Calculated properties

At the DFT-HSE06 level, CuGeSiP3 (Cm) shows a calculated energy band gap of 0.00 eV. At the DFT-r2SCAN level, TiRu4Al3 (Fmmm) shows a cell length a of 6.021 angstrom, a lattice constant b of 6.022 angstrom, a unit-cell parameter c of 11.97 angstrom, a ρ of 8.156 g/cc and a ⟨d_NN⟩ of 2.591 angstrom. At the r2SCAN+D3(BJ) level, CIN (Pmmn) (at a pressure of 1.5 GPa) (remark: doubtful) shows an effective mass of electrons of 1.22 m_e. According to DFT-r2SCAN, Mg3Hg3S4Se2 (P3m1) has a softest optical mode frequency at q = 0 (negative if unstable) of 18.05 1/cm. At the B3LYP level, Cs2InBiBr6 (Fm-3m) shows a calculated direct gap E_g,dir of 1.812 eV. According to TASK, CsSbTe2 (R3m) (+2.4% shear strain between [0001] and [11-20]) has a calculated direct gap E_g,dir of 1.798 eV. According to DFT-r2SCAN, Ti7Sn (I4/mmm) (remark: doubtful) has a total magnetic moment per atom of 0.06 μB per atom. At the DFT-r2SCAN level, MgIrLi2 (F-43m) (remark: without LO-TO splitting) shows a highest optical phonon frequency at Γ of 401 1/cm. According to HSEsol, FeZn13 (C2/m) has a DOS within ~0.4 eV of E_F of 0.202 states/eV per atom. At the DFT-HSE06 level, stannite Cu2CdSnS4 (I-42m) shows an atomic volume of 21.5 A^3/atom. According to HSE06+D3, Hf4SnS3Se7 (P3m1) (uniaxial strain ε = +1.6% along [1-100]) has a calculated energy band gap of 0.95 eV. According to AM05, Be4FeGe (F-43m) (at the lattice parameters of Be4FeSi) has a G_VRH of 142.4 GPa, an isotropic Young's modulus in the Voigt–Reuss–Hill (VRH) scheme of 348.9 GPa, an elastic constant C11 of 448.3 GPa, an elastic constant C12 of 92.74 GPa, an elastic constant C44 of 122.8 GPa and a ν_VRH of 0.225.